First-principles data

compound	symmetry	case	experiment	functional	result
Lu7Pd2Te2	Imm2	(011) surface	-	r²SCAN	surface energy 0.82 J/m²
rock-salt NbC	Fm-3m	-	density 7.78 g/cm³ (theoretical density), cohesive energy 1570 kJ/mol (B1)	r²SCAN+rVV10	density 7.78 g/cm³; energy above competing phases -5 meV/atom; cohesive energy 7.91 eV/atom; states at Fermi level 0.35 per eV per atom
Zr3PbC	No. 221	(100)-oriented surface	-	r²SCAN	surface energy 1.28 J/m²
Ti3CrAl2	No. 65	-	-	r²SCAN	shear modulus 67 GPa; Young's modulus 173 GPa
Nd4Ni3Ga	No. 25	(001)-oriented surface, slab: large	-	r²SCAN	adsorption energy of O by r2SCAN -1.90 eV
BaW2O6	No. 12	-	-	r²SCAN	volume 15.1 Å³ per atom
MgHg2Cd2Te5	I-4m2	interstitial Br	-	r²SCAN+rVV10	volume that one added Br atom takes up 27.3 Å³; change of the cell's net moment with one Br atom added 0.00 μB
Ni2V4O9	No. 2	-	-	r²SCAN+U	volume 9.9 Å³ per atom
KHf2Te6	No. 38	-	-	r²SCAN+rVV10	bulk modulus 38 GPa
β-Ba3Y(BO3)3	-	-	-	r²SCAN	bulk modulus 77 GPa
Nb4GaB	No. 63	-	-	r²SCAN	mean surface energy of the equilibrium shape 2.27 J/m²; share of the equilibrium shape on its main form of face 30 %; flatness of the equilibrium shape 1.112; elongation of the equilibrium shape 1.07; sphericity of the equilibrium shape 0.94; formation energy of a 5 nm particle -0.096 eV per atom
Ti3SnO7	P21/m	-	-	derived from HSE06, and from the study of self-trapping (r²SCAN, with the carrier's self-interaction removed), with any spin-orbit correction	computed band gap, with any spin-orbit shift, less the depth of the self-trapped hole's level 0.97 eV